DFT results

the aqueous [Au(C$_{3}$H$_{4}$N$_{2}$)(OH)(H$_{2}$O)$_{2}$]²⁺ ion (square planar, singlet, ligand bound by 1 ring N, protonated at ring N; ligand, in any protonation state: imidazole) was studied in ωB97M-V/SMD//B3LYP-D4 with no outer waters, where its Wiberg bond order of the Au–N(ring) bond equals 0.51, its WBI of the Au–O(hydroxide) bond equals 0.62, its lowest Au–O(H2O) WBI equals 0.27 and its largest Au–water Wiberg bond order equals 0.29.